(111) SrF₂, reaction Sr(OiPr)2* → Sr vacancy + Sr(OiPr)2(g) at a top Sr atom (originally bonded to 7 F), lateral cell area of 1.29 nm² / ωB97M-V//r2SCAN+rVV10 (remark: not checked against measurements) / etch product desorption energy 6.91 eV
atomic H on the (110) facet of RhAl terminated by both Al and Rh, precovered with 2.0 Al(CH₃) per square nanometre, simulation cell of 1.01 nm² in the surface plane / rev-vdW-DF2 / shortest adsorbate-to-substrate H–Rh bond distance 1.80 Å
B-substituted Si₃Ge (P-4m2, 1.04% of Si atoms replaced, dopant density 3.8×10²⁰ cm⁻³), ordered alloy, periodic neutral doping, site next to 4 Si atoms, host r2SCAN lattice (no dopant-induced strain), site symmetry -42m, without spin-orbit coupling / r2SCAN (remark: not checked against measurements; another form is close in energy, and other methods may prefer it) / energy of the conduction valley at 0.33 of the way from Γ to Z relative to the band edge in the undoped host 0.189 eV / change on doping in the energy of the conduction valley at 0.33 of the way from Γ to Z relative to the band edge 0.018 eV
amorphous 5:1:3 indium-gallium-zinc oxide, In atom (bonded to 5 O; 2.78 Å from the defect) at an O vacancy (charge +2; the missing O was bonded to 3 In and 1 Zn; nearest metals Zn at 2.1 Å, In at 2.5 Å, In at 2.6 Å, In at 2.8 Å and Zn at 3.1 Å) / HSE06 on r2SCAN geometries (remark: such values missed their lab check, which had only other elements; a learned potential made the glass; includes a lasting rearrangement of the glass) / indium-115 quadrupolar coupling C_Q -145 MHz